We ran DFT-PBEsol on NaSc2FeO6 (R-3) (on the lattice of NaLa2FeO6) and found that its net spin moment is 0.3 Bohr magnetons per atom.

When Y2NiCoO6 (P-6m2) is calculated with DFT-r2SCAN (remark: not the ground state), the net spin moment is 0.3 Bohr magnetons per atom.

We ran vdW-DF-cx on Fe2Co2Ni (I4mm) and found that its net spin moment is 1.8 Bohr magnetons per atom.

When LiMnVF6 (P42nm) (-2.25% biaxial strain in the (110) plane) is calculated with DFT-PBEsol, the net spin moment is 0.8 Bohr magnetons per atom.

When ZnMn2Se4 (Fd-3m) is calculated with DFT-PBE, the net spin moment is 1.1 Bohr magnetons per atom.

We ran DFT-PBEsol on Cu2Mn2AsSb (P4mm) (+2.4% uniaxial strain along [001]) (remark: not the ground state) and found that its net spin moment is 1.1 Bohr magnetons per atom.

We ran rev-vdW-DF2 on Mn4SeTe3 (P4mm) (under biaxial strain of +1% in the (001) plane) and found that its net spin moment is 0.0 Bohr magnetons per atom.

When Cr2SbTe (P-6m2) ((0001)-plane biaxial strain: +2.4%, cell clamped out of plane) is calculated with DFT-PBEsol, the net spin moment is 1.6 Bohr magnetons per atom.

We ran DFT-PBE on layered perovskite Rb2MnF4 and found that its net spin moment is 0.0 Bohr magnetons per atom.

In experiments on Mn3InN (Pm-3m), the saturation moment per atom is 0.618 μB (perovskite, ferromagnetic, per Mn atom). When Mn3InN (Pm-3m) is calculated with AM05, the net spin moment is 0.7 Bohr magnetons per atom.

When CdMnTe2 (R3m) (at 1.5 GPa) is calculated with SCAN, the net spin moment is 1.2 Bohr magnetons per atom.

We ran DFT (LDA) on MnFePtNi (P4mm) (under biaxial strain of +3% in the (100) plane) and found that its net spin moment is 0.0 Bohr magnetons per atom.